According to DFT-r2SCAN, cubic quadruple perovskite Mn7CdO12(321) (remark: perhaps lowered by a distortion) has a surface energy of 1.27 J m-2.
According to DFT-r2SCAN, TaCrBa2O6 in P6_3/mmc has a bulk modulus K of 152 GPa.
At the DFT-r2SCAN level, Ga16Co3Y4 in P4/mmm shows a ρ of 6.95 g/cm^3, a formation energy with respect to competing phases of -10 meV/atom, a cohesive energy of 3.82 eV per atom and an electronic density of states at the Fermi level N(EF) of 0.16 per eV per atom.
According to DFT-r2SCAN, quadruple perovskite Mn4Cu3CeO12 has a shear modulus μ of 103 GPa and an E of 267 GPa.